| crystal | symmetry | system | theory | remark | result |
|---|---|---|---|---|---|
| hydroxylated (-111) surface of monoclinic ZrO2 with 4.5 bridging OH groups per nm² | - | C atom (bonded to 2 H, C and Si) of intact adsorbed Si(nPr)Cl3, surface concentration Γ = 0.75 nm⁻² | r²SCAN ΔSCF on r²SCAN+rVV10 geometries | not checked against measurements; partly dissociated, with a bond stretched by over 18%; at best metastable, as a reacted form is lower; a bond of the surface opens | core-level C 1s binding-energy shift (relative to C bonded to 2 H, C and Si in gaseous Si(nPr)Cl3) -2.34 eV; initial-state part of the C 1s shift (relative to C bonded to 2 H, C and Si in gaseous Si(nPr)Cl3) -1.19 eV; final-state (screening) part of the C 1s shift (relative to C bonded to 2 H, C and Si in gaseous Si(nPr)Cl3) -1.15 eV |
| OH-terminated m-HfO2(-111) (terminal OH: 2.3 nm⁻², bridging OH: 2.3 nm⁻²) | - | C atom (in C12H14Hf; bonded to 3 H and C; 1.1 Å above the adsorbate-free surface's top heavy atom) of the adsorbed product of the step O-H* + O-Hf(MeCp)2(OMe)* → (O)2Hf(MeCp)2* + MeOH (earlier: Hf(MeCp)2Me(OMe) binds at O-H and loses Me as CH4), surface concentration Γ = 0.76 nm⁻² | PBEsol ΔSCF on r²SCAN+rVV10 geometries | not checked against measurements; the product may have lower forms | core-level C 1s binding-energy shift (relative to C bonded to 3 H and C in gaseous Hf(MeCp)2Me(OMe)) -0.30 eV |
| bare Ru(0001) | - | C atom (bonded to O and S) of intact adsorbed COS, coverage 0.99 per nm² | PBEsol ΔSCF on r²SCAN+rVV10 geometries | not checked against measurements; at best metastable, as a reacted form is lower | C 1s CLS with the bare substrate's work function added, vs. gaseous COS (C site bonded to O and S) -3.32 eV |
| 4H-silicon carbide | - | Cl_C–As_Si complex, 4H polytype, charge +2, on the Si site with 4 C at 1.89 to 1.90 Å and the C site with 4 Si at 1.89 Å, atom: C with 3 Si at 1.88 to 1.91 Å and 1 As at 1.91 Å, 1.9 Å from the defect | PBEsol ΔSCF on r²SCAN geometries | such values missed their lab check | ΔEB(C 1s) relative to the same site in the perfect lattice 1.18 eV; C 1s core-level shift with respect to the site-averaged pristine bulk value 1.16 eV |
| bare Si0.5Ge0.5(100), with buckled dimers (p(2×2)) | - | C atom (bonded to H and 2 C, and to Si of the surface) of intact adsorbed RuCp2, coverage 0.82 per nm² | HSE06 ΔSCF on r²SCAN+rVV10 geometries | not checked against measurements; one random arrangement of the alloy; partly dissociated, with a bond stretched by over 18% | core-level C 1s binding-energy shift (relative to C bonded to H, 2 C and Ru in gaseous RuCp2) -0.89 eV |
| a-Al2O3 with F coverage of 7.2 nm⁻² | - | C atom (bonded to 3 H and Al; one of 2 alike) of intact adsorbed AlMe2(OiPr), surface concentration Γ = 0.90 nm⁻² | r²SCAN ΔSCF on r²SCAN+rVV10 geometries | not checked against measurements; one small patch, and a learned potential made the glass; the surface is metastable, as it has a lower form; a bond of the surface opens | C 1s BE shift from the gas-phase DMAI value for C with bonds to 3 H and Al -0.46 eV; initial-state part of the C 1s shift (relative to C bonded to 3 H and Al in gaseous AlMe2(OiPr)) 0.30 eV; screening contribution to the C 1s CLS vs. C bonded to 3 H and Al in gas-phase dimethylaluminum isopropoxide -0.76 eV |
| beta-Ga2O3 | C2/m | C on O's site next to Ti on Ga's site, charge +1, on the O site with 3 Ga at 1.84 to 1.94 Å and the Ga site with 6 O at 1.94 to 2.07 Å, atom: C with 1 O at 1.56 Å, 2 Ga at 1.96 to 1.97 Å and 1 Ti at 2.04 Å, part of the defect | HSE06 ΔSCF on r²SCAN geometries | such values missed their lab check | C 1s core-level shift with respect to the carbon interstitial in the +4 charge state -8.44 eV |
| SiO2 on the polar faces of 4H-SiC | - | C atom (bonded to 1 C at 1.51 Å and 3 Si at 1.94 to 1.98 Å; 1.6 Å from the defect's centre; 6.3 Å into the 4H-SiC from the interface at the Si face (0001) of 4H-SiC) at a Si vacancy (charge +2; 5.8 Å into the 4H-SiC from the interface at the Si face (0001) of 4H-SiC) in a stack | r²SCAN ΔSCF on HSE06 geometries | atoms' shifts narrowly missed their lab check; one small model of the interface; atoms move off their sites | C 1s CLS vs. the same atom with the defect absent 1.82 eV |
| clean GaN(10-10) | - | C atom (in C3H7O; bonded to 3 H and C; C-C 1.52 Å) of reacted iPrOH (split into C3H7O (on Ga) and H (on N)), surface concentration Γ = 1.01 nm⁻² | HSE06 ΔSCF on r²SCAN+rVV10 geometries | not checked against measurements; other products may be lower | core-level C 1s binding-energy shift relative to C bonded to 3 H and C in gaseous iPrOH, a mean over 2 such atoms -1.39 eV |
| pristine cobalt (0001) substrate | - | C atom (bonded to 3 H and C) of intact adsorbed BuNH2, surface concentration Γ = 1.19 nm⁻² | PBEsol ΔSCF on r²SCAN+rVV10 geometries | not checked against measurements; the hole is probably overscreened in this small cell | core-level C 1s binding-energy shift (relative to C bonded to 3 H and C in gaseous BuNH2, after adding the adsorbate-free surface's work function) -0.77 eV |
| β-Si3N4 | P63/m | C on Si's site next to Ti on Si's site, charge -2, atom: C with 3 N at 1.41 to 1.53 Å and 1 Ti at 2.19 Å, part of the defect | PBEsol ΔSCF on r²SCAN geometries | such values missed their lab check; the ground state's spin is unsure | C 1s core-level binding energy shift relative to substitutional C on the Si site in charge state 0 -3.89 eV |
| hydroxylated MgO(111), with 13.1 bridging OH per nm² | - | C atom (in C5H5MgO3; bonded to H, O and 2 C; one of 2 alike) of the adsorbed product of the step O-Mg(C5H5)* + O3 → O-Mg(C5H5O3)* (earlier: MgCp2 binds at O-H and loses Cp as CpH), coverage 1.09 per nm² | HSE06 ΔSCF on r²SCAN+rVV10 geometries | not checked against measurements; the product may have lower forms | C 1s BE shift from Cp2Mg vapor (reference atom: C bonded to H, 2 C and Mg) -0.55 eV |